First-principles data

Rh–Pd pair (neutral atoms, isolated), lowest-lying state found, classical elastic scattering, repulsive part of the interaction, vs. relative kinetic energy | scalar-relativistic PBE0 (remark: not checked against measurements) | σMT(E = 100 eV) 4.74 Å² | σMT(E = 300 eV) 3.09 Å² | σMT(E = 1000 eV) 1.81 Å² | σMT(E = 3000 eV) 1.00 Å²
gas-phase dissociation WF6(SMe2)⁻ (in loosely held pieces) → WF5(SMe2) + F⁻ | ωB97M-V//ωB97X-D3(BJ) (remark: not checked against measurements) | 0 K dissociation energy 3.78 eV
InGaZnO4 in the amorphous phase, Ga atom (bonded to 4 O; to 5 O without the defect; 2.39 Å from the defect) at an O vacancy (charge +2; the missing O was bonded to 2 Ga and 1 Zn; nearest metals Ga at 2.3 Å, Zn at 2.4 Å, Ga at 2.4 Å, Ga at 3.1 Å and In at 3.5 Å) | DFT (r2SCAN) (remark: not checked against measurements; a learned potential made the glass; without the cell's charged background, about 0.2 eV higher per unit of positive charge; with the core hole its sign may differ) | initial-state chemical shift of the Ga 1s binding energy from its mean in the defect-free film 0.50 eV | initial-state gallium 1s core-electron binding energy minus that of the same atom without the defect 0.35 eV
[Ni(C5H7NO4)(H2O)3] in aqueous solution, octahedral, triplet, ligand bound by 1 amine N and 2 carboxyl O; ligand, in any protonation state: L-glutamate | ωB97M-V/SMD//B3LYP-D4 with no outer waters | Ni–O(carboxy) WBI 0.20 | Ni–ligand Wiberg bond order (amine N donor) 0.23 | Wiberg bond order between Ni and coordinated water 0.14
oxidation of the Si–Si bond in the silicon cluster model SiH(OH)2-SiH3 by HO2⁻ in aqueous solution, reactants plus 3 explicit H2O, etchant conc. 1 M, multistep oxidative route | DLPNO-CCSD(T)/CBS//B3LYP-D4 plus ωB97M-V/SMD solvation (remark: this method missed its lab check) | Gibbs free energy of association of the separated reactants into the reactant complex at 25 °C -13.1 kJ mol⁻¹ | relative Gibbs energy of TS1 (Si-O formation, 25 °C, separated reactants taken as zero) 18.0 kJ mol⁻¹ | free energy of the adduct intermediate relative to the isolated reactants at 25 °C -2.2 kJ mol⁻¹ | second transition-state free energy at 25 °C for silicon–oxygen bond formation with hydrogen transfer and cleavage of the Si–Si and O–O bonds, referenced to infinitely separated reactants 8.0 kJ mol⁻¹ | product-complex free energy at 25 °C, referenced to the free reactants -564.0 kJ mol⁻¹
4H-SiC, interstitial O, 4H phase, -1 charge state, spin-1/2 state, near-Cs symmetry | r2SCAN on HSE06 geometries (remark: this charge is never the stable one; probably depends on the cell's size) | total spin population on the C atoms 0.31 electrons | total spin population on the O atoms 0.01 electrons | total spin population on the Si atoms 0.68 electrons
gas-phase ligand exchange Cu(P(CH3)3)Cp + AlH3 → CuH(P(CH3)3) + AlH2Cp | collision-limit rate theory on PBE0-D3(BJ)//ωB97X-D3(BJ) (remark: not checked against measurements; no saddle was found, and the real rate may be far lower; one step's saddle wasn't found in DFT) | log10 of an upper limit on the rate constant (cm³ molecule⁻¹ s⁻¹) at 100 °C in the high-pressure limit -12.5 | log10 of an upper limit on the rate constant (cm³ molecule⁻¹ s⁻¹) at 200 °C in the high-pressure limit -11.6 | log10 of an upper limit on the rate constant (cm³ molecule⁻¹ s⁻¹) at 300 °C in the high-pressure limit -11.0 | log10 of an upper limit on the rate constant (cm³ molecule⁻¹ s⁻¹) at 400 °C in the high-pressure limit -10.6
an O vacancy with 2 N in place of 2 O beside it near the interface of amorphous Al2O3 on amorphous InGa3Zn2O8, 0.3 Å into the amorphous InGa3Zn2O8 from interface 1 | DFT (r2SCAN) (remark: one site in one model; the defect moves or rebonds away from this site; includes a wider rearrangement of the stack; the same calculation in HSE06 missed its lab check) | E(+4/+3) − EV, with EV of amorphous InGa3Zn2O8 0.87 eV
F-terminated amorphous Al2O3 (7.2 F nm⁻²), F atom (bonded to W; one of 3 alike) of intact adsorbed WF6, coverage 0.90 × 10¹⁴ cm⁻² | r2SCAN on r2SCAN+rVV10 geometries (remark: one small patch, and a learned potential made the glass; the surface is metastable, as it has a lower form; a bond of the surface opens) | atoms-in-molecules (AIM) charge on F in the ground state -0.55 e | full span of initial-state F 1s XPS shifts within the set of like atoms (highest − lowest) 0.37 eV
reaction Ru(CH2CHCH2)2(cod)* → Ru(CH2CHCH2)(CH2CHCH)(cod)* + H* on Ru(0001), cod: 1,5-cyclooctadiene | r2SCAN+rVV10//rev-vdW-DF2 (remark: the same calculation in rev-vdW-DF2 missed its lab check; it probably has a faster way to split) | forward activation barrier from the adsorbed reactant 0.23 eV | Ea,app (from the gas-phase reactant) -1.66 eV
cubic AlNi in Pm-3m, vacancy-mediated Ti diffusion, Ni-site substitutional–vacancy pair, vacancy also on the Ni site | DFT (r2SCAN) (remark: not checked against measurements; an upper bound; activation energies built on it missed their lab check) | activation energy for migration in three dimensions 2.89 eV | highest saddle-point energy for solute jumps, relative to the most stable solute–vacancy pair 1.52 eV
gas-phase reaction of Rh(CH2CHCH2)(CO) with H2O giving the oxidative-addition product RhH(CH2CHCH2)(OH)(CO) | CCSD(T)//ωB97X-D3(BJ) (remark: the same calculation in ωB97M-V missed its lab check on transition metals' reaction enthalpies) | enthalpy of reaction at 298 K 10.7 kJ mol⁻¹
orthorhombic HfSi in Pnma, (111)-oriented surface, outer planes as cut: Hf/Si/Hf/Si at depths of 0.0/0.3/0.4/1.1 Å, axes: 6.9 × 3.8 × 5.2 Å | optB88-vdW//rev-vdW-DF2 (remark: not checked against measurements) | surface energy σ 2.30 J/m^2
zinc blende AlN doped with 41.7% Y on the cation sites, unstressed, disorder represented by a single Al28Y20N48 quasirandom cell | DFT (r2SCAN) (remark: not checked against measurements) | lattice constant a 4.727 Å
breakup of surface-bound SiHI2 into surface-bound SiHI and I fragments on (021)-oriented, Si-terminated C49 TiSi2 (crystal axes chosen so that a < c < b) | RPBE//rev-vdW-DF2 (remark: the surface itself rearranges; the saddle has no imaginary mode on a rigid slab) | forward activation barrier from the adsorbed reactant 0.02 eV
loss of the cyclic C(CHCH3)CHCHCHCH ligand from adsorbed Rh(cyclo-C(CHCH3)CHCHCHCH) to the Rh(211) surface, leaving Rh* | harmonic transition-state theory on rev-vdW-DF2 (remark: this method missed its lab check on barriers; close to its periodic image, so may depend on the cell's size) | decadic logarithm of the forward rate coefficient in s⁻¹ at 200 °C 8.1 | decadic logarithm of the forward rate coefficient in s⁻¹ at 300 °C 9.0 | decadic logarithm of the forward rate coefficient in s⁻¹ at 400 °C 9.6 | 300 °C reverse rate constant per site at unit coverages, log10(k/s⁻¹) 9.6
gas-phase reaction TiF4(OH2) → TiF4 + H2O | PBE0-D3(BJ) (remark: not checked against measurements) | bond dissociation enthalpy, ΔH_298 43.4 kJ mol⁻¹ | ΔS(298 K, 1 bar) for the reaction 117 J/(mol K)
interstitial hydrogen near the SiO2/Si(110) heterointerface, depth 0.0 Å in Si (interface 2), bonded to 1 O in charge state +1 and to 1 Si in charge state -1 | DFT (r2SCAN) (remark: one site in one model; a metastable level in HSE06; a charge may be bound only by the small cell; its depth differs with its charge; the same calculation in HSE06 missed its lab check) | defect level (+1/0) above EV of silicon 0.70 eV
amorphous Si3N4 with 4.3 NH2 and 4.3 NH per nm², reaction Mo(CO)6 → MoC6O6(NH2)* (in which the surface's Si-N bond parts, with what it took from the surface in brackets) at a full inhibitor layer of 1,2,4-triazole (bound by triazole + NH2* → C2H2N3* + NH3; 3.4 per nm²), 1.16 nm² cell, gas at 10 Pa | transition-state theory on optB88-vdW//r2SCAN+rVV10 (remark: not checked against measurements; its edge-sharing tetrahedra may be unusually reactive; one patch of a glass that a learned potential made; the slab has a lower form; with estimated vibrations) | log10[k(250 °C)/s⁻¹] for the adsorbed precursor state reacting -7.0
reactant complex (RC) of the silylation CuI(g) + SiH4(g) → Cu(SiH3)(g) + HI(g), singlet spin state | ωB97X-D3(BJ) | r_H–I (bond formed during the reaction) 3.98 Å | H-I MBO (bond formed on reaction) 0.00
clean Cu(111), reaction Hf(NMe2)4 → C8H23HfN4* + H* (by C-H scission; Hf(NMe2)4 = tetrakis(dimethylamido)hafnium) at a full inhibitor layer of hexafluoroacetylacetone (enol) (bound by Hhfac → C5HO2F6* + ½ H2; 2.7 per nm²), 1.48 nm² supercell | optB88-vdW//r2SCAN+rVV10 (remark: not checked against measurements; the inhibitors move aside, over an unknown barrier) | ETS − E(separated reactants) 0.11 eV | activation barrier from the adsorbed state 0.93 eV | ΔE_rxn (separated reactants → adsorbed products) -0.41 eV
amorphous HfO2 with 6.7 OH per nm², reaction Ru(tmm)(CO)3 → Ru(tmm)(CO)2* + CO (Ru(tmm)(CO)3 = tricarbonyl(trimethylenemethane)ruthenium), 1.19 nm² cell, gas at 10 Pa | transition-state theory on optB88-vdW//r2SCAN+rVV10 (remark: r2SCAN+rVV10 missed its lab check on sticking probabilities; one patch of a glass that a learned potential made; with estimated vibrations) | lg(r_net / s⁻¹) per site, competing pathways excluded, T = 150 °C -8.1 | lg(r_net / s⁻¹) per site, competing pathways excluded, T = 250 °C -6.6 | lg(r_net / s⁻¹) per site, competing pathways excluded, T = 350 °C -5.6 | lg(r_net / s⁻¹) per site, competing pathways excluded, T = 450 °C -4.9
amorphous In-Zn oxide (In:Zn = 1:3), O atom (bonded to 2 In and 2 Zn; 3.35 Å from the defect) at interstitial H (charge -1; as a hydroxyl; nearest metals Zn at 2.4 Å, In at 2.5 Å, Zn at 2.6 Å, In at 2.6 Å and Zn at 2.8 Å) | DFT (r2SCAN) (remark: not checked against measurements; a learned potential made the glass; metals trap two of the electrons, and in HSE06 such forms are almost never as stable as charge +1; includes a lasting rearrangement of the glass; without the cell's charged background, about 0.2 eV higher per unit of positive charge; with the core hole its sign may differ) | initial-state chemical shift of the O 1s binding energy from its mean in the defect-free film 0.04 eV | initial-state oxygen 1s core-electron binding energy minus that of the same atom without the defect 0.04 eV
SiH2I_ads → SiHI_ads + H_ads on silicon-terminated NiSi2(111) | harmonic transition-state theory on RPBE//rev-vdW-DF2 | decadic logarithm of the forward rate coefficient in s⁻¹ at 200 °C 5.1 | decadic logarithm of the forward rate coefficient in s⁻¹ at 300 °C 6.3 | decadic logarithm of the forward rate coefficient in s⁻¹ at 400 °C 7.2 | 300 °C reverse rate constant per site at unit coverages, log10(k/s⁻¹) 7.4
wurtzite BeO in P63mc, Sb on Be's site | DD-RSH-CAM (remark: a charge may not be stable) | photoluminescence linewidth at 300 K for recombination of a conduction-band electron with the defect in charge state +2 0.90 eV
Ta in place of Al at the 180° domain wall on (11-20) in wurtzite AlN, the armchair inversion boundary, charge +2, one defect per 107 Å² of wall, wall moving held flat | r2SCAN on r2SCAN+rVV10 geometries (remark: not checked against measurements) | activation energy for motion of an equal area of pristine domain wall 2.048 eV
Al3Sc in Pm-3m, He trapped at a vacancy of Al, He next to 8 Al and 4 Sc | PBEsol on rescaled r2SCAN geometries (remark: not checked against measurements) | ZPE-uncorrected E_bind(He_i–vacancy) with attraction taken as positive 1.54 eV | zero-point-corrected vacancy binding energy E_bind of interstitial He (ZPE from r2SCAN, positive when binding is favorable) 1.58 eV
amorphous In-Ga-Zn oxide (In:Ga:Zn = 3:1:1), O atom (bonded to 3 In and 1 Ga at 1.95 to 2.18 Å), defect-free, quenched sample 3 | DFT (r2SCAN) (remark: such values missed their lab check; a learned potential made the glass) | oxygen-17 quadrupolar coupling C_Q 2.35 MHz | EFG asymmetry parameter η 0.71
diamond cubic Si in Fd-3m, Te–vacancy pair (V_Si–Te_Si), total magnetic moment 1 μB for q = -1 and 0 μB for q = -2 | DFT (r2SCAN) (remark: it has rearranged away from the named sites; one vibration describes it poorly; such barriers missed their lab check, and real ones can be far lower) | ΔEb for electron capture, q = -1 (classical, from potential energy curves along the configuration coordinate) 0.07 eV
wurtzite GaN alloyed with Be and Sn at 16.7% and 16.7% of the cation sites, respectively, zero stress, single Ga32Be8Sn8N48 SQS, homogeneous polarization switching via the nonpolar h-BN-like phase | r2SCAN+rVV10 (remark: not checked against measurements) | switching barrier Eb 396.7 meV per formula unit | energy offset of the reversed-polarization state from the starting state, without dopant migration 0.8 meV per formula unit | switched charge density along c divided by two (Ps) 133.7 μC cm⁻²
clean GaN(10-10) slab, C atom (bonded to 2 O and C, and to N of the surface) of intact adsorbed acetic acid, coverage 1.01 × 10¹⁴ cm⁻² | r2SCAN+rVV10 (remark: at best metastable, as a reacted form is lower) | min. C-O bond distance 1.40 Å | longest C-O bond distance 1.41 Å | C-C bond distance 1.52 Å | carbon–nitrogen bond distance to the surface 1.54 Å | vertical position with respect to the top non-H surface atom prior to adsorption 1.5 Å
gas-phase ligand exchange Rh(acac)(cod) + AlH3 → RhH(cod) + AlH2(acac), acac: acetylacetonate, cod: 1,5-cyclooctadiene | PW6B95-D3(BJ)//ωB97X-D3(BJ) (remark: not checked against measurements) | enthalpy of reaction at 298 K -83.6 kJ mol⁻¹